Simulation summary

Crystal; Symmetry; Case; Method; n(0) (HSE06, IPA); Long-wavelength birefringence in the independent-particle approximation with HSE06 bands
Tl2SrTe2; No. 166; wavelength: 589; HSE06 with independent particles, at long wavelengths; 2.90; 0.073